First-principles data

When the 197Au Mössbauer effect in YMgAuGa [F-43m] is calculated with r2SCAN, the quadrupole splitting ΔE<sub>Q</sub> of Au is 0.00 mm/s.
When the 197Au Mössbauer spectrum of LuAu2In [Fm-3m] is calculated with r2SCAN, the quadrupole splitting ΔE<sub>Q</sub> of Au is 0.00 mm/s.
When the 197Au Mössbauer effect in AuBi<sub>2</sub> [Fm-3m] is calculated with r2SCAN+rVV10, the quadrupole splitting ΔE<sub>Q</sub> of Au is 0.00 mm/s.
We ran r2SCAN on the 197Au Mössbauer spectrum of YAg4Au [F-43m] and found that its quadrupole splitting ΔE<sub>Q</sub> of Au is 0.00 mm/s.
We ran r2SCAN on 197Au Mössbauer spectroscopy of NdCu4Au [F-43m] and found that its quadrupole splitting ΔE<sub>Q</sub> of Au is 0.00 mm/s.
We ran r2SCAN on the 197Au Mössbauer effect in NiAuSn [F-43m] and found that its quadrupole splitting ΔE<sub>Q</sub> of Au is 0.00 mm/s.
When the 197Au Mössbauer effect in ZrPdAuZn [F-43m] is calculated with r2SCAN, the quadrupole splitting ΔE<sub>Q</sub> of Au is 0.00 mm/s.
When the 197Au Mössbauer effect in HfAuGa [F-43m] is calculated with r2SCAN, the quadrupole splitting ΔE<sub>Q</sub> of Au is 0.00 mm/s.
We ran r2SCAN+rVV10 on the 197Au Mössbauer effect in MgAuBi [F-43m] and found that its quadrupole splitting ΔE<sub>Q</sub> of Au is 0.00 mm/s.
When the 197Au Mössbauer effect in MnPdAuAl [F-43m] is calculated with r2SCAN, the quadrupole splitting ΔE<sub>Q</sub> of Au is 0.00 mm/s.
When the 197Au Mössbauer effect in MnPdAuIn [F-43m] is calculated with r2SCAN, the quadrupole splitting ΔE<sub>Q</sub> of Au is 0.00 mm/s.
When the 197Au Mössbauer effect in YAgAu<sub>2</sub> [Fm-3m] is calculated with r2SCAN, the quadrupole splitting ΔE<sub>Q</sub> of Au is 0.00 mm/s.
We ran r2SCAN on the 197Au Mössbauer effect in BaAu [Fm-3m] and found that its quadrupole splitting ΔE<sub>Q</sub> of Au is 0.00 mm/s.
When the 197Au Mössbauer spectrum of Ba2AuBi [Fm-3m] is calculated with r2SCAN+rVV10, the quadrupole splitting ΔE<sub>Q</sub> of Au is 0.00 mm/s.
When the 197Au Mössbauer spectrum of Hf6AuGa [Pm-3] is calculated with r2SCAN, the quadrupole splitting ΔE<sub>Q</sub> of Au is 0.00 mm/s.
When the 197Au Mössbauer spectrum of LiAuSb [F-43m] is calculated with r2SCAN, the quadrupole splitting ΔE<sub>Q</sub> of Au is 0.00 mm/s.